DFT results

InGaAl2N4 [P3m1], neutral Al-on-Ga antisite (site 1 of 2), 48-atom cell, from the pure elements; N12 (remark: doubtful: it includes the strain energy of another functional's geometry); formation energy: -1.5 eV
Ta12Cr [R-3m, no. 166]; PBEsol+DMFT; largest lasting moment of a d shell in the paramagnet: 0.230 μB; largest instantaneous moment of a d shell: 1.935 μB; mass enhancement of the quasiparticles: 1.033
ScCo2 [Fd-3m], neutral Sc vacancy, 24-atom cell; HSE (remark: doubtful: the cells may be in different spin or electronic states, so their differences needn't come from the stated change); density of states within about 0.4 eV of the Fermi level: 0.333 states/eV per atom; spin polarisation near the Fermi level: -7.17 %; net spin moment of the cell: 21.38 μB; largest spin moment on one atom: 2.049 μB
Pt7Cu5 [C2, no. 5]; r²SCAN; density of states within about 0.4 eV of the Fermi level: 0.855 states/eV per atom
Al2Se3 [P3m1], sheet, 2 layers; HSE06+D3(BJ); theoretical smallest direct gap: 0.628 eV; vs measured: bulk Al2Se3 (wurtzite, P63mc): band gap = 3.1 eV (298 K)
In2Ga2As3Sb [Pmm2, no. 25], neutral Sb-on-Ga antisite defect (Sb(Ga)) (next to 2 As and 2 Sb), 32-atom simulation cell, with respect to the elemental phases; PET-OMat-S+D3(BJ) (machine-learned potential); formation energy: 1.4 eV
SrSnS2 [P21/m, no. 11], (010) slab, 6.2 Å thin film; HSE (remark: doubtful: it includes the strain energy of another functional's geometry); surface energy: 0.6 J/m2
alpha-triphosphorus pentanitride [C2/c, no. 15], Ge substitutional on P (Ge(P)) (site 1 of 2), 1/12 substitution; rev-vdW-DF2 (remark: doubtful: the moment doesn't fit the electron count, so bands are partly filled on this k-mesh); net spin moment of the cell: 0.874 μB; largest spin moment on one atom: 0.157 μB